Calculations on a Xe atom (in FXe; bonded to F, and to O of the surface) of reacted XeF2 (split into FXe (on O) and F (on Si)) on non-crystalline SiO2 carrying 4.1 OH per nm² of surface (coverage 0.69 per nm²) with r2SCAN+rVV10 (remark: one small patch, and a learned potential made the glass; the surface is metastable, as it has a lower form; other products may be lower) yield a d(Xe–F) of 2.00 Å, a distance from adsorbate Xe to the bonded surface O atom of 2.10 Å and a perpendicular height above the outermost heavy atom of the adsorbate-free substrate of 1.3 Å.